Simulation summary

aqueous [ReO3(C2H4O2)(OH)], distorted trigonal bipyramidal, singlet, ligand bound by 1 carboxyl O, protonated at carboxyl O; ligand, in any protonation state: acetate
functional: B3LYP-D4/C-PCM with no outer waters
bond length r(O-H) at the H bearing the most positive charge: 0.978 Å
vibrational zero-point energy: 224.4 kJ mol⁻¹
coordination number of the Re center: 5

the reaction SiHCl3* → SiHCl2* + Cl* on Ni/Si-terminated NiSi(111) precovered with 8.6 CO per nm², 1.16 nm² cell
functional: harmonic transition-state theory on RPBE//rev-vdW-DF2
remark: the surface itself rearranges; the barrier may be too high, as the path starts above the reactants' lowest state; the layer rearranges into a higher form than its reference, and a lower one may exist; further bonds break past the saddle; the reactant is unbound in this method, so this means little
log10 k_fwd (s⁻¹) at 200 °C: -21.8
log10 k_fwd (s⁻¹) at 300 °C: -15.8
log10 k_fwd (s⁻¹) at 400 °C: -11.6

amorphous phase of In-Ga-Zn-O with 10:1:1 cation stoichiometry, O atom (bonded to 3 In and 1 Zn; 3.85 Å from the defect) at an O vacancy holding one H (charge +1; as H on metal; the missing O was bonded to 2 Ga and 1 Zn; nearest metals Ga at 1.8 Å, Zn at 1.9 Å, Ga at 2.8 Å, Ga at 3.2 Å and In at 3.5 Å)
functional: HSE06 on r2SCAN geometries
remark: such values missed their lab check; a learned potential made the glass
C_Q(¹⁷O): 2.87 MHz

amorphous phase of In-Ga-Zn-O with 2:1:2 cation stoichiometry, In atom (with a share of the trapped electrons; neighbours O at 2.19, 2.19, 2.25 and 2.29 Å; nearest metal In at 2.85 Å; 1.97 Å from the defect) at an O vacancy holding one H (charge -1; as H on metal; the missing O was bonded to 2 In and 2 Zn; nearest metals In at 2.0 Å, Zn at 2.0 Å, In at 2.1 Å, Zn at 2.3 Å and Ga at 3.4 Å)
functional: r2SCAN ΔSCF
remark: not checked against measurements; a learned potential made the glass; it may ionize in a larger cell; metals trap two of the electrons, and in HSE06 such forms are almost never as stable as charge +1; without the cell's charged background, about 0.2 eV higher per unit of positive charge
In 3d XPS binding energy shift vs. the mean over In atoms in the defect-free film: -0.44 eV

bare monoclinic ZrO2(-111), ordered monolayer of the phosphonic acid C6H2F5O3P (R-PO(OH)2 → RPO3H* + H*, R = pentafluorophenyl, H* on a surface anion), 2.25 molecules per nm², 1 per cell
functional: rev-vdW-DF2
remark: this kind of calculation missed its lab check; such tilts were far too large; protons moved, so the layer isn't quite the equation's product
tilt angle of the tails relative to the surface normal: 14 °

amorphous phase of In-Ga-Zn-O with 3:2:1 cation stoichiometry, Ga atom (bonded to 4 O; 3.05 Å from the defect) at an O vacancy (charge +2; the missing O was bonded to 3 In; nearest metals In at 2.0 Å, In at 2.3 Å, In at 2.4 Å, Ga at 3.1 Å and Ga at 3.4 Å)
functional: LAK on r2SCAN geometries
remark: such values missed their lab check; a learned potential made the glass
C_Q(⁷¹Ga): -11.7 MHz

Ti2AlN (P63/mmc), K diffusion via vacancies, Al-site substitutional–vacancy pair, vacancy also on the Al site
functional: DFT-r2SCAN
remark: not checked against measurements; activation energies built on it missed their lab check
Em in the (001) plane: 1.24 eV
maximum saddle-point energy of the dopant-moving jumps, with the lowest dopant–vacancy pair as zero: 1.24 eV

fluorinated monoclinic HfO2(-111), with 18.3 F per nm², reaction Hf* + F* + Hacnac(g) → Hf(acnac)* + HF(g) (acnac = 4-iminopent-2-en-2-olate) at a top Hf atom (originally bonded to 6 F; already out on the surface, 6.3 Å from its lattice site), in a rebuilt form of the surface, 1.31 nm² cell
functional: rev-vdW-DF2//r2SCAN+rVV10
remark: not checked against measurements; the surface has many rebuilt forms, and lower ones may exist; the surface is metastable, as it has a lower form
reaction energy of the ligand's uptake: -0.50 eV